r2SCAN run on Ge9Si5 (Cm, #8), Sb_Ge (site 2 of 9), 1 in every 27 substituted finished: substitutional energy = 1.2 eV
HSE06 run on C11b Cr2Al (I4/mmm, #139), Be_Al, 1 in every 9 substituted finished: substitutional energy = 1.0 eV
HSE06 run on TiAl3-type TaPd3, As_Ta, 1 in every 9 substituted finished: substitutional energy = 1.1 eV
SCAN+rVV10 run on GeSi7 (R-3m), As substituting for Ge, under +0.8% of biaxial strain in the (0001) plane ({111} on the underlying cubic axes), 1 in 4 (remark: doubtful: it includes the strain energy of another functional's geometry) finished: substitutional energy = -0.3 eV
r2SCAN+rVV10 run on CsLiHgSe2 (I-4m2, #119), Zn_Li, 1 in every 5 substituted finished: substitutional energy = 2.2 eV
MACE-MPA-0 (machine-learned potential) run on CaPtPdIn (F-43m), Hf substituting for Ca, 1 in 8 finished: substitutional energy = -1.0 eV
PBEsol run on YPt4GaAl2 (R-3m, #166), Si_Ga, 1 in every 4 substituted (remark: doubtful) finished: substitutional energy = -0.1 eV
LDA run on AgTe3I (Pmna), Se substituting for Te (3-fold site), 1 in 24 (remark: doubtful: it includes the strain energy of another functional's geometry) finished: substitutional energy = -0.1 eV
HSE06 run on YPdZnGe2 (I-4m2, #119), Cu_Pd, 1 in every 5 substituted finished: substitutional energy = 1.3 eV
PBEsol run on Sn5Ge8C (Cm, #8), Pb_Sn (site 5 of 5), 1 in every 15 substituted finished: substitutional energy = 0.7 eV
WC run on Na2PdH4 (I4/mmm), Ag substituting for Pd, 1 in 4 (remark: doubtful: it includes the strain energy of another functional's geometry) finished: substitutional energy = 2.3 eV
PBEsol run on Ba2CaMg3 (P4/mmm, #123), Hf_Ca, 1 in every 4 substituted finished: substitutional energy = 1.4 eV